Simulation summary

compound, case, method, remark, result
gaseous GeMe2(vinyl), name: dimethyl(vinyl)germanium, binary-encounter-Bethe (BEB) theory on Hartree-Fock orbitals with an ωB97M-V threshold, this method missed its lab check, peak total electron-impact ionisation cross-section 14.5 Å²
hydroxylated α-Al2O3(0001) surface with 15.3 nm⁻² of bridging OH, "reaction O-H* + Ti(C5Me5)(OMe)3 → O-Ti(C5Me5)(OMe)2* + MeOH (first ligand exchange), 1.37 nm² cell", r2SCAN+rVV10, other bonds change too, change in zero-point energy from isolated reactants to isolated products -0.06 eV
the reaction Al(CH3)3* → Al(CH3)2* + CH3* on Al-terminated Ni2Al3(10-11), -, rev-vdW-DF2, this method puts whole depositions too far uphill, "surface reaction energy ΔE, each adsorbate in its own cell -0.58 eV"
gaseous AlMe2(OSiH3), name: dimethyl(siloxo)aluminium, binary-encounter-Bethe (BEB) theory on G0W0 levels//ωB97X-D3(BJ), not checked against measurements, total ionization cross section at an incident electron energy of 100 eV 14.6 Å²; total ionization cross section at an incident electron energy of 200 eV 11.4 Å²; total ionization cross section at an incident electron energy of 500 eV 6.54 Å²; total ionization cross section at an incident electron energy of 1000 eV 3.93 Å²